First-principles data

Pb$_7$SeTe$_6$ in I4/mmm, #139; r2SCAN; lattice constant a: 4.590 Å; c: 45.38 Å
Pd$_6$Au$_5$Al in Immm, #71, neutral missing gold atom (site 2 of 3), 24 atoms per supercell; r2SCAN; average outward relaxation of the first-neighbor shell around the defect: -0.029 Å; largest displacement magnitude among host-lattice atoms: 0.046 Å
TaWS2Te2 in P-6m2; rVV10; G$_H$: 25.93 GPa; VRH Young's modulus: 65.79 GPa; elastic stiffness coefficient c$_{11}$: 131.7 GPa; elastic stiffness coefficient c$_{12}$: 47.52 GPa; elastic stiffness coefficient c$_{13}$: 13.62 GPa; elastic stiffness coefficient c$_{33}$: 59.41 GPa
La2Cr2C3 in C2/m, Fe substituting for Cr, 1 in 8; vdW-DF-cx; density of states within about 0.4 eV of the Fermi energy: 0.714 states/eV per atom